r²SCAN ΔSCF gives the Cl_O-Al_Zr complex in baddeleyite (zirconium(IV) oxide) (charge 0, on the O site with 3 Zr at 2.05 to 2.16 Å, atom: Zr with 6 O at 2.05 to 2.24 Å and 1 Cl at 2.50 Å, 2.5 Å from the defect) (remark: such values missed their lab check, which had only other elements) a Zr 3d core-level shift relative to the perfect crystal of 0.05 eV, an initial-state contribution to the Zr 3d core-level shift relative to the perfect crystal of 0.10 eV and a ΔEB(Zr 3d) due to final-state effects (vs. the pristine host) of -0.05 eV.

TASK on r²SCAN geometries predicts that MgZnO2 (space group 26, Pmc2₁) with an In concentration of 6.6×10²⁰ cm⁻³ on Zn sites (3.12% of them) (ordered alloy, periodic array of neutral dopants, at the undoped r2SCAN lattice, no spin-orbit coupling) (remark: the same calculation in HSE06 missed its lab check) has an electron optical effective mass along a from the rigid bands of the pristine host at equal carrier density of 0.446 m_0, a conductivity effective mass along b for the undoped host with rigid bands filled to the same electron concentration of 0.473 m_0 and a free-carrier optical mass for light polarised along c (rigid-band host, equal electron concentration) of 0.458 m_0.

r2SCAN predicts that polar orthorhombic (Pca21) Hf0.5Zr0.5O2 with La on 12.5% of the cation sites and Mo on 6.25% of the cation sites (stress-free, one quasi-random Hf13Zr13La4Mo2O64 cell, uniform polarization reversal with oxygen crossing the cation planes, through Pbcm) (remark: the same calculation in r2SCAN+rVV10 missed its lab check; real films switch at far lower fields) has an Ec,int from the path's maximum slope, forward direction of 16.2 MV/cm and an intrinsic Ec from the steepest slope of the path (backward) of 22.3 MV/cm.

harmonic transition-state theory on RPBE//rev-vdW-DF2 gives the elementary step Si2H6* → SiH3SiH2* + H* on NbSi2(10-12) (Si termination) with CH3 pre-adsorbed at 7.8 per nm² (1.53 nm² cell) (remark: the surface itself rearranges; an adsorbed state may be short-lived; it may split as it lands; the layer rearranges into a higher form than its reference, and a lower one may exist; may include a further rebuilding of the surface; only an estimate, as no saddle converged; the reactant is unbound in this method, so this means little) a log₁₀ of the forward rate constant kf (s⁻¹) at 200 °C of 1.2, a log₁₀ of the forward rate constant kf (s⁻¹) at 300 °C of 2.8 and a log₁₀ of the forward rate constant kf (s⁻¹) at 400 °C of 3.9.